compound	symmetry	system	theory	remark	result
4H-silicon carbide	P6_3mc	Be_{Si}-H_{i} associate, 4H polytype, charge -1, nearly C3v symmetry, local vibrational mode: the highest of 4, mainly a stretch of C-H	r2SCAN	rough, as the stretch pulls hard on its neighbours	H→D isotope shift of the defect's harmonic vibrational frequency -904.7 cm-1; harmonic H/D frequency ratio with the defect's H replaced by D 1.374; ¹²C→¹³C isotope shift of the harmonic frequency for one C atom 1.07 Å from the defect's H -7.2 cm-1
wurtzite gallium nitride	-	B_{Ga}-F_{N} associate, charge +2, Cs symmetry, local vibrational mode: the 2nd highest of 9	r2SCAN	-	harmonic vibrational frequency shift on substituting ¹⁰B for the defect's ¹¹B 30.6 cm-1
diamond cubic Si	Fd-3m	Ge on Si's site next to N on Si's site, charge -1, C3v symmetry, local vibrational mode: the only one, 2-fold degenerate	r2SCAN	-	harmonic ¹⁴N → ¹⁵N isotope shift for the defect N atom -17.9 cm-1
m-hafnium oxide	-	Sn_{Hf}-H_{i} associate, charge +1, C1 symmetry, local vibrational mode: the highest of 2, mainly a stretch of O-H	r2SCAN	-	H→D isotope shift of the defect's harmonic vibrational frequency -959.4 cm-1; harmonic H/D frequency ratio with the defect's H replaced by D 1.375; ¹⁶O → ¹⁸O isotope shift of the harmonic frequency for an O atom 0.98 Å from the defect H atom -11.0 cm-1
α-quartz SiO2	P3221	C on Si's site next to a vacancy of Si, charge 0, C1 symmetry, local vibrational mode: the 2nd highest of 5, in a phonon gap	r2SCAN	its lab check passed, but had no case like this; may depend on the cell's size and k-points	change in harmonic wavenumber when the defect's carbon-12 atom is replaced by carbon-13 -9.4 cm-1; Δω_harm (¹⁶O → ¹⁸O at the defect O) -3.5 cm-1